Calculated properties

DFT (PBE) predicts that In₂AlNAs₂ (space group I-4m2) has a density of 5.167 g/cm³, a mean distance to the nearest neighbour of 2.370 Å, a lattice constant a of 4.001 Å, a lattice constant c of 16.88 Å and a mean distance from the N site to its 4 nearest neighbours of 2.285 Å.
PW91 gives AuAg3Sn4 (space group P2/m) a volume of 24.2 Å³/atom.